Calculated properties

Pd6Ge2Si (P-6) | GGA-PBEsol (remark: doubtful: it includes the strain energy of another functional's geometry) | energy difference ΔE with respect to the P-62m arrangement having 50% dissimilar-atom pairs 27.68 meV atom⁻¹